DFT results

Compound, Case, Theory, Remark, ⁹¹Zr anisotropic hyperfine coupling constant b (A∥ = a + 2b) [MHz]
m-zirconium(IV) oxide, "Hᵢ-Ta(Zr) associate, charge -1, spin 1/2, about C1 symmetry, nucleus: Zr with 7 O at 2.07 to 2.26 Å, 3.53 Å from the atom with the most spin", HSE06, hardly checked against measurements for such a metal; the isotropic part lacks core polarization, -0.31